{"formula": "gaseous HfEt(NMe2)2", "case": "name: bis(dimethylamido)(ethyl)hafnium", "xc": "B2GP-PLYP-D3(BJ)//ωB97X-D3(BJ)", "remark": "not checked against measurements; more diffuse functions might bind the anion more", "electron affinity (adiabatic) [eV]": 0.30, "vertical electron detachment energy of the anion [eV]": 0.31}
{"formula": "gaseous MoCl4(AsH3)", "case": "name: (arsine)tetrachloromolybdenum", "xc": "ωB97M-V//ωB97X-D3(BJ)", "remark": "not checked against measurements", "electron affinity (adiabatic) [eV]": 2.94}
{"formula": "gaseous CHF2CHF2", "case": "name: 1,1,2,2-tetrafluoroethane", "xc": "r2SCAN-D4//ωB97X-D3(BJ)", "remark": "not checked against measurements; the ion is at best metastable", "adiabatic electron affinity EA_ad (anion fragments into a weakly bound complex) [eV]": -0.33, "VDE (fragmented anion, loosely held together) [eV]": 3.94}
{"formula": "gaseous WHF3", "case": "name: trifluorohydridotungsten", "xc": "CCSD(T)//ωB97X-D3(BJ)", "remark": "not checked against measurements; a ground state's spin is unsure", "electron affinity (adiabatic) [eV]": 1.55, "vertical electron detachment energy of the anion [eV]": 2.56}
{"formula": "gaseous MoCl(NH2)", "case": "name: amidochloromolybdenum", "xc": "PBE0-D3(BJ)//ωB97X-D3(BJ)", "remark": "not checked against measurements; a ground state's spin is unsure", "electron affinity (adiabatic) [eV]": 1.14, "vertical electron detachment energy of the anion [eV]": 1.63}
{"formula": "gaseous GeH2(OMe)2", "case": "name: dimethoxygermane", "xc": "r2SCAN-D4//ωB97X-D3(BJ)", "remark": "not checked against measurements; the ion is at best metastable", "electron affinity (adiabatic) [eV]": -0.21, "vertical electron detachment energy of the anion [eV]": 1.71}
{"formula": "gaseous InMe(PH3)", "case": "name: methyl(phosphine)indium", "xc": "r2SCAN-D4//ωB97X-D3(BJ)", "remark": "not checked against measurements; more diffuse functions might bind the anion more", "electron affinity (adiabatic) [eV]": 0.27, "vertical electron detachment energy of the anion [eV]": 0.29}
{"formula": "gaseous GaH", "case": "name: gallium monohydride", "xc": "ωB97M-V//ωB97X-D3(BJ)", "remark": "not checked against measurements; more diffuse functions might bind the anion more", "electron affinity (adiabatic) [eV]": 0.05, "vertical electron detachment energy of the anion [eV]": 0.04}
{"formula": "gaseous Fe(C6H6)", "case": "name: (benzene)iron", "xc": "PBE0-D3(BJ)//ωB97X-D3(BJ)", "remark": "not checked against measurements; a ground state's spin is unsure", "electron affinity (adiabatic) [eV]": 0.49, "vertical electron detachment energy of the anion [eV]": 0.48}
{"formula": "gaseous SbH2(SiMe3)", "case": "name: dihydrido(trimethylsilyl)antimony", "xc": "CCSD(T)//ωB97X-D3(BJ)", "remark": "not checked against measurements; the ion is at best metastable", "electron affinity (adiabatic) [eV]": -0.44, "vertical electron detachment energy of the anion [eV]": 0.83}
{"formula": "gaseous GaEt3", "case": "name: triethylgallium (TEGa)", "xc": "r2SCAN-D4//ωB97X-D3(BJ)", "remark": "not checked against measurements; the ion is at best metastable", "electron affinity (adiabatic) [eV]": 0.09, "vertical electron detachment energy of the anion [eV]": 0.81}
{"formula": "gaseous guan", "case": "name: the neutral radical of the N,N'-diisopropyl-2-dimethylamidoguanidinato ligand", "xc": "ωB97M-V//ωB97X-D3(BJ)", "electron affinity (adiabatic) [eV]": 2.02}
{"formula": "gaseous CN", "case": "name: cyano radical", "xc": "PBE0-D3(BJ)//ωB97X-D3(BJ)", "remark": "this method's mean absolute error is over its lab check's limit", "electron affinity (adiabatic) [eV]": 3.89}
{"formula": "gaseous CH2FBr", "case": "name: bromofluoromethane", "xc": "PBE0-D3(BJ)//ωB97X-D3(BJ)", "remark": "not checked against measurements", "adiabatic electron affinity EA_ad (anion fragments into a weakly bound complex) [eV]": 0.66, "VDE (fragmented anion, loosely held together) [eV]": 3.47}
{"formula": "gaseous Ru(C6H6)(C4H6)", "case": "name: (benzene)(butadiene)ruthenium", "xc": "B2GP-PLYP-D3(BJ)//ωB97X-D3(BJ)", "remark": "not checked against measurements; the ion is at best metastable", "electron affinity (adiabatic) [eV]": -0.74, "vertical electron detachment energy of the anion [eV]": 0.08}
{"formula": "gaseous SnMe3(CH2Ph)", "case": "name: (benzyl)trimethyltin", "xc": "B2GP-PLYP-D3(BJ)//ωB97X-D3(BJ)", "remark": "not checked against measurements; the ion is at best metastable", "electron affinity (adiabatic) [eV]": -0.42, "vertical electron detachment energy of the anion [eV]": 0.72}
{"formula": "gaseous MnOBr2", "case": "name: dibromooxomanganese", "xc": "CCSD(T)//ωB97X-D3(BJ)", "remark": "not checked against measurements; a large triples correction; spin-contaminated", "electron affinity (adiabatic) [eV]": 3.49}
{"formula": "gaseous C2F5CN", "case": "name: pentafluoropropionitrile", "xc": "B2GP-PLYP-D3(BJ)//ωB97X-D3(BJ)", "remark": "not checked against measurements", "AEA to a markedly elongated anion structure [eV]": 0.43, "negative-ion vertical detachment energy (ion considerably stretched) [eV]": 2.93}
{"formula": "gaseous NiS", "case": "name: nickel monosulfide", "xc": "CCSD(T)//ωB97X-D3(BJ)", "remark": "not checked against measurements; a ground state's spin is unsure; spin-contaminated", "electron affinity (adiabatic) [eV]": 1.64}
{"formula": "gaseous Al(nPr)Cl2", "case": "name: dichloro(propyl)aluminium", "xc": "B2GP-PLYP-D3(BJ)//ωB97X-D3(BJ)", "remark": "not checked against measurements", "electron affinity (adiabatic) [eV]": 0.82, "vertical electron detachment energy of the anion [eV]": 1.91}
{"formula": "gaseous BH(NMe2)", "case": "name: (dimethylamido)hydridoboron", "xc": "B2GP-PLYP-D3(BJ)//ωB97X-D3(BJ)", "remark": "not checked against measurements; the ion is at best metastable", "electron affinity (adiabatic) [eV]": -0.22, "vertical electron detachment energy of the anion [eV]": 0.03}
{"formula": "gaseous AlMe2(NHMe)", "case": "name: dimethyl(methylamido)aluminium", "xc": "B2GP-PLYP-D3(BJ)//ωB97X-D3(BJ)", "remark": "not checked against measurements; the ion is at best metastable", "electron affinity (adiabatic) [eV]": -0.34, "vertical electron detachment energy of the anion [eV]": 0.29}
{"formula": "gaseous TiI2", "case": "name: titanium diiodide", "xc": "B2GP-PLYP-D3(BJ)//ωB97X-D3(BJ)", "remark": "not checked against measurements; a ground state's spin is unsure", "electron affinity (adiabatic) [eV]": 1.57}
{"formula": "gaseous Si(CH2Ph)(OMe)2", "case": "name: (benzyl)dimethoxosilicon", "xc": "ωB97M-V//ωB97X-D3(BJ)", "remark": "not checked against measurements", "electron affinity (adiabatic) [eV]": 1.53}